Simulation summary

1. a-InGaZnO (In:Ga:Zn = 1:1:2), In atom (with a share of the trapped electrons; neighbours O at 2.15, 2.24, 2.25 and 2.37 Å; nearest metal Ga at 2.76 Å; 2.87 Å from the defect) at interstitial H (charge -1; as a hydroxyl; nearest metals Zn at 2.4 Å, In at 2.6 Å, In at 2.7 Å, Ga at 2.9 Å and Zn at 2.9 Å): LAK on r2SCAN geometries (remark: such values missed their lab check, which had only other elements; a learned potential made the glass; it may ionize in a larger cell; metals trap two of the electrons, and in HSE06 such forms are almost never as stable as charge +1; includes a lasting rearrangement of the glass; the sign means little, as η is near 1) ¹¹⁵In C_Q -227 MHz, asymmetry parameter η of the electric field gradient tensor 0.81
2. vacancy-compensated Ag-doped Pca2₁ Hf₀.₅Zr₀.₅O₂, Ag on 6.25% of cation sites and vacancies on 4.69% of O sites, stress-free, one quasi-random Hf15Zr15Ag2O61 cell, uniform polarization reversal through the tetragonal structure: r2SCAN (remark: not checked against measurements; the tetragonal structure is distorted) switching barrier E_b 15.6 meV per formula unit, E_reversed − E_initial (dopants fixed in place) 13.1 meV per formula unit, spontaneous polarization P_s (half the switched charge along c) 33.3 μC/cm²
3. monoclinic ZrO2 (space group P21/c), interstitial C, net spin 1 μB at charge +3 and 0 μB at charge +2, in a metastable form at charge +2: r2SCAN (remark: one charge is never the lowest (negative U); the host also self-traps holes; such barriers missed their lab check, and real ones can be far lower) nonradiative hole capture barrier in the Marcus approximation, charge state +2 before capture 0.00 eV
4. uncovered (111) face of palladium, O atom (bonded to C; O-C 1.14 Å; one of 3 alike) of intact adsorbed Mo(CO)6, coverage 0.95 per nm²: r2SCAN ΔSCF on r2SCAN+rVV10 geometries (remark: not checked against measurements; at best metastable, as a reacted form is lower; a charge-transfer final state, so the main line may lie higher) core-level shift (CLS) of O 1s, after addition of the surface's pre-adsorption work function, with respect to O bound to C in the free hexacarbonylmolybdenum(0) molecule -2.12 eV, final-state (screening) part of the O 1s shift (relative to O bonded to C in gaseous hexacarbonylmolybdenum, after adding the adsorbate-free surface's work function) -2.17 eV
5. hydroxylated α-cristobalite SiO₂(101) with 4.9 single silanols per nm², reaction O-ZnMe* + H → O-Zn(CH2)* + H2 (hydrogen abstraction by a radical; following O-H* + ZnMe2 → O-ZnMe* + CH4; the grafted Zn is bonded to one O of the surface), 1.63 nm² cell: HSE06-D3(BJ)//r2SCAN+rVV10 (remark: not checked against measurements) activation energy from the adsorbed state 0.30 eV, ΔE‡ measured from the infinitely separated reactants 0.28 eV, activation energy of the reverse reaction starting from the adsorbed products 0.34 eV, effective energy barrier including the desorption step (largest climb from any state to any later state) 0.30 eV
6. reaction Si3H8* + Cl* → SiH3SiH2SiH2* + HCl* on Ru/Si-terminated CsCl-type RuSi(110) precovered with 7.2 Cl per nm², 0.97 nm² cell: rev-vdW-DF2 (remark: this method missed its lab check on clean surfaces' barriers; the surface itself rearranges; the layer rearranges into a higher form than its reference, and a lower one may exist; it may split as it lands; the barrier may be too high, as the path starts above the reactants' lowest state; the barrier may be too low, as DFT didn't follow the whole path) ΔE‡ from the separately adsorbed reactants 2.54 eV
7. InAl3P4 (space group P-43m), interstitial Na, an ordered alloy: r2SCAN Bader charge of the Na atom in charge state +1 0.78 e
8. amorphous Ga-Zn oxide (Ga:Zn = 5:1), Zn atom (bonded to 4 O; 3.65 Å from the defect) at an O vacancy holding one H (charge +1; as H on metal; the missing O was bonded to 3 Ga; nearest metals Ga at 1.8 Å, Ga at 2.3 Å, Ga at 3.1 Å, Zn at 3.1 Å and Ga at 3.5 Å): LAK on r2SCAN geometries (remark: such values missed their lab check; a learned potential made the glass) ⁶⁷Zn quadrupolar coupling constant C_Q 30.6 MHz
9. phosphosilicate glass with one P to eight Si (modelled as Si32P4O74), reaction Si-O + H2S → Si-SH + H-O of one molecule with one Si-O bond, at one 1.62 Å bond picked for a low transition state, with the attacked Si bonded to 4 O, and the leaving O to 2 Si at an angle of 132° to the bond: transition-state theory on r2SCAN+rVV10 (remark: not checked against measurements; the glass is a bond-switching model; no tunnelling or back reaction) log10 prefactor (s⁻¹, incl. ZPE term, 900 °C) 12.8
10. NiSi₂ (space group Fm3̄m), N bound to the Si vacancy, N next to 3 Si and 1 Ni: PBEsol on rescaled r2SCAN geometries (remark: not checked against measurements) interstitial N–vacancy binding energy without zero-point correction (positive = attractive) 0.25 eV, zero-point-corrected vacancy binding energy E_bind of interstitial N (ZPE from r2SCAN, positive when binding is favorable) 0.25 eV
11. a-InGaZnO (In:Ga:Zn = 3:2:1), Zn atom (bonded to 4 O; 3.73 Å from the defect) at an O vacancy with two H 2.1 and 4.1 Å away (charge +2; as one H on metal and a hydroxyl; the missing O was bonded to 1 In and 2 Ga; the metals nearest to the vacant site are Ga at 2.4 Å, In at 2.5 Å, Ga at 2.6 Å, In at 3.2 Å and In at 3.3 Å): r2SCAN (remark: such values missed their lab check; a learned potential made the glass) ⁶⁷Zn quadrupolar coupling constant C_Q -19.8 MHz, asymmetry parameter η of the electric field gradient tensor 0.38
12. step Ir(CH₂CHCH₂)₃* + O* → Ir(CH₂CHCH₂)₂(CH₂CHCH)* + OH* on Ir(211) with a preadsorbed O coverage of 7.7 nm⁻², 1.82 nm² cell: harmonic transition-state theory on r2SCAN+rVV10//rev-vdW-DF2 (remark: the same calculation in rev-vdW-DF2 missed its lab check on clean surfaces' barriers; a lower path, on which other bonds change too, may exist; may be too fast, as any rise to the separated fragments isn't counted) log10(k_f/s⁻¹) at 200 °C, per site at unit coverages 5.5, log10(k_f/s⁻¹) at 300 °C, per site at unit coverages 6.4, log10(k_f/s⁻¹) at 400 °C, per site at unit coverages 7.1
13. tetragonal GeO₂, Al_Ge–Vac_O center, charge 0, spin 1/2, about C2v symmetry, nucleus: Ge with 5 O at 1.83 to 1.90 Å, with the most spin, mean of 2 alike: r2SCAN on HSE06 geometries (remark: this charge is never the stable one; the isotropic part lacks core polarization) ⁷³Ge Fermi contact hyperfine interaction -216 MHz, ⁷³Ge axial hyperfine parameter b (defined by A∥ = a + 2b) -6.95 MHz
14. zincite (ZnO), point defect Sr_Zn, neutral: HSE06 Sr–O distance to the 3 nearest O neighbors 2.28 angstrom, harmonic strontium–oxygen stretch constant for the 3 closest oxygen atoms 7.3 eV/Å², distance between Sr and its 4th closest O neighbour 2.33 angstrom, k_stretch(Sr–O) for the 4th nearest O 5.8 eV/Å²
15. amorphous HfO₂ on an amorphous InGaZn₄O₇ substrate, In atom (bonded to 5 O at 2.07 to 2.25 Å; 3.3 Å from the defect's centre; 0.6 Å into the amorphous InGaZn4O7 from the interface) at an O vacancy (charge 0; 2.0 Å into the amorphous InGaZn4O7 from the interface) in a stack: HSE06 (remark: one small model of the interface; includes a wider rearrangement of the stack; atoms move off their sites) IAO atomic charge of indium in the electronic ground state 1.10 e
16. amorphous InGaZnO4, O atom (bonded to 1 In, 1 Ga and 1 Zn; 3.93 Å from the defect) at an O vacancy holding one H (charge -1; as H on metal; the missing O was bonded to 3 In and 1 Zn; nearest metals In at 2.1 Å, In at 2.1 Å, In at 2.4 Å, Zn at 2.4 Å and Zn at 3.0 Å): LAK on r2SCAN geometries (remark: such values missed their lab check; a learned potential made the glass; it may ionize in a larger cell; metals trap two of the electrons, and in HSE06 such forms are almost never as stable as charge +1) ¹⁷O quadrupole coupling C_Q (eQV_zz/h) 3.24 MHz
17. perovskite CaTiO3 with 1 K for Ca and 1 Nb for Ti in 8 formula units, one quasi-random cell, stress-free, space group P1: PBEsol (remark: not checked against measurements) lowest zone-center optical phonon frequency of the 40-atom cell without LO-TO splitting 74 cm⁻¹, highest zone-centre optical phonon frequency in the 40-atom cell without LO-TO splitting 822 cm⁻¹
18. initially clean Ru(101̄0) after adsorption of 1.1 Cl atoms per nm², reaction HCl(g) → Cl(surface) + 1/2 H2(g), 0.92 nm² cell: r2SCAN+rVV10 (remark: this method missed its lab check; its electronic state is in doubt; r2SCAN+rVV10's magnetism here may be an artefact) mean ΔE_rxn from zero up to this coverage -1.85 eV
19. CH₃NCH₂ on Al-terminated NiAl(100): rev-vdW-DF2 (remark: this method missed its lab check) E_ad (negative = bound) -2.70 eV, formation energy (gas-phase references: CH₄, NH₃, H₂) 0.41 eV
20. amorphous Si3N4 with 4.3 NH2 and 4.3 NH per nm², etch step (*N)3Si(OH) + H2O(g) + H2O(g) → (*N)2Si(OH)2 + *NH + H2O(g) (H2O breaking the Si-N back bond, with a second H2O as the proton's relay), at the Si that starts bonded to O at 1.65, N at 1.73, N at 1.78 and N at 1.79 Å, whose 1.78 Å bond breaks, 1.16 nm² cell: HSE06-D3(BJ)//r2SCAN+rVV10 (remark: not checked against measurements; one patch of a glass that a learned potential made; one site of one small amorphous model; the surface is metastable, as it has a lower form) co-adsorption energy of the two reactant molecules (negative if bound) -1.43 eV, net energy change from separated reactants to separated products at the best site located -1.60 eV
21. one rhenium atom on an unsupported 1H-phase WSe₂ monolayer with one selenium vacancy on the upper side: r2SCAN+rVV10 (remark: this method missed its lab check) binding energy at the most stable site, relative to the free atom (positive = bound) 4.93 eV, energy at the penetration transition state, referenced to the free atom -2.43 eV, most favorable site energy measured from bulk rhenium 3.03 eV, formation energy of the pass-through transition state, referenced to bulk Re 5.53 eV, lowest-energy-site energy with respect to an adatom on the pristine monolayer -4.11 eV, transition-state energy for passing through the sheet, relative to an adatom on the pristine sheet -1.61 eV
22. zincblende GaP, Cd_Ga–Vac_P center, charge -2, atom: P with 3 Ga at 2.32 to 2.33 Å and 1 Cd at 2.59 Å, 2.6 Å from the defect: PBEsol ΔSCF on r2SCAN geometries (remark: such values missed their lab check, which had only other elements; one k-point can split like atoms by about 0.3 eV) P 2p XPS chemical shift relative to the defect-free host -0.94 eV
23. gaseous Si(vinyl)F, name: fluoro(vinyl)silicon: G0W0@ωB97X-D3(BJ)//ωB97X-D3(BJ) (remark: not checked against measurements) ionisation energy of occupied level 10, counted from the highest, degenerate levels grouped 24.8 eV, ionisation energy of occupied level 11, counted from the highest, degenerate levels grouped 36.7 eV
24. diamond-cubic Ge, point defect Fe_Ge, at the measured lattice, charge -2, spin 2, about D2d symmetry, nucleus: Ge with 4 Ge at 2.44 to 2.45 Å, 6.18 Å from the atom with the most spin, mean of 8 alike: HSE06 Voronoi spin population of the atom 0.011 electrons, l = 0 projected spin population in the atom's PAW sphere 0.003 electrons, p-projected spin magnetization within the atom's PAW sphere 0.004 electrons
25. NbB₂ (space group P6/mmm), point defect Al_Nb: r2SCAN Bader charge on Al 2.44 e, μ(Al) 0 μ_B, relaxation volume ΔV_rel -2.4 Å3, minimum Al-B distance 2.41 angstrom, minimum Al-Nb distance 3.10 angstrom
26. HfO₂(1̄11) (monoclinic, fluorinated, 18.3 F/nm²), one impact of a neutral 50 eV Ar atom, incident along the normal, aimed at a point 0.1 Å from the highest Hf atom, on a line that passes 0.54 Å from F 1.8 Å above the top and 0.10 Å from Hf at the top, slab at 0 K, depths below the host's highest atom, negative above it: r2SCAN molecular dynamics (remark: one trajectory, not a mean) instantaneous penetration depth of the projectile at 27.5 fs -1.84 angstrom, instantaneous penetration depth of the projectile at 38.2 fs -1.54 angstrom, instantaneous penetration depth of the projectile at 70.2 fs -2.36 angstrom, instantaneous penetration depth of the projectile at 100.7 fs -3.44 angstrom, instantaneous penetration depth of the projectile at 121.2 fs -4.18 angstrom, instantaneous penetration depth of the projectile at 152 fs -5.32 angstrom
27. Hf₀.₅Zr₀.₅O₂ (Pca2₁) doped with Ti at 12.5% of the cation sublattice, (001) film at -2% biaxial strain, one quasi-random Hf14Zr14Ti4O64 cell, uniform polarization reversal through the tetragonal structure: HSE06 on r2SCAN+rVV10 geometries computed energy band gap (at the transition state) 4.7 eV
28. uncovered (110) face of molybdenum, O atom (bonded to C and Ru, and to Mo of the surface; one of 3 alike) of intact adsorbed Ru(acac)3, coverage 0.65 per nm²: r2SCAN ΔSCF on r2SCAN+rVV10 geometries (remark: its lab check passed, but had no case like this; partly dissociated, with a bond stretched by over 18%; at best metastable, as a reacted form is lower) binding energy of the O 1s photoemission line (zero at the Fermi level, calibrated using one measured line) 531.53 eV
29. the reaction CHCC* → CCC* + H* on Al/Cu-terminated η2-CuAl(001) (axes b < c < a): rev-vdW-DF2 C-H bond length in the transition state (breaking bond) 1.67 angstrom, magnitude of the imaginary vibrational wavenumber at the saddle point, slab kept rigid 950 cm⁻¹, total net Bader charge of the adsorbed species in the TS geometry -2.72 e, ZPE correction to the forward barrier -0.20 eV
30. hexagonal GaN, Li_Ga–Liᵢ center, in its lowest form at each charge: HSE06 (remark: not checked against measurements) relaxation volume of the defect with charge 0 5.7 Å3, rate of change of formation energy with (001) in-plane biaxial tensile strain at charge 0 -150 meV/%, strain derivative of the defect formation energy for uniaxial stress along [100] (tensile strain positive), charge state 0, minimum over defect orientations -59 meV/%, highest slope of formation energy vs. tensile strain among defect orientations, uniaxial stress along [100], charge 0 -34 meV/%
31. IrSi (space group Pnma), free-standing [010] nanowire (d = 1.33 nm), 32 atoms per repeat, as Ir16Si16: PBEsol on rescaled r2SCAN geometries (remark: this method missed its lab check on elements' work functions) electron work function 4.73 eV
32. gas-phase ligand exchange Hf(N(CH3)2)4 + AlCl3 → Hf(N(CH3)2)3Cl + Al(N(CH3)2)Cl2: ωB97M-V//ωB97X-D3(BJ) (remark: not checked against measurements) H(products) − H(reactants) at 298 K -65.6 kJ mol⁻¹, reaction Gibbs free energy (T = 100 °C, p = 1 bar) -65.0 kJ mol⁻¹, reaction Gibbs free energy (T = 200 °C, p = 1 bar) -65.3 kJ mol⁻¹, reaction Gibbs free energy (T = 300 °C, p = 1 bar) -65.7 kJ mol⁻¹, reaction Gibbs free energy (T = 400 °C, p = 1 bar) -66.1 kJ mol⁻¹